{"compound": "Mn4TlP3", "space_group": "P4/mmm, No. 123", "method": "r2SCAN", "density [g/cm³]": 5.45, "energy above competing phases [meV/atom]": 54, "cohesive energy [eV/atom]": 3.58}
{"compound": "LuMnSi2", "space_group": "Cmcm", "method": "r2SCAN", "net magnetic moment [μB per atom]": 0.5}
{"compound": "ZnGa2SiSb4", "space_group": "I-42m, No. 121", "method": "HSE06+D3", "net magnetic moment [μB per atom]": 0.0}
{"compound": "La3BN4", "space_group": "R-3c", "method": "r²SCANh", "calculated least direct gap [eV]": 2.10, "density [g/cm³]": 6.65}